HISS gives the As-for-Si substitution at an undercoordinated Si site (three Si–N back bonds, one dangling bond) near the interface in SiO2-capped Si3N4 (at a depth of 6.8 Å in amorphous Si3N4 from interface 1) (remark: one site in one model; the glass itself may hold the carrier; the same calculation in HSE06 missed its lab check) a +2/0 trap level above the valence band edge of amorphous Si3N4 of 0.97 eV.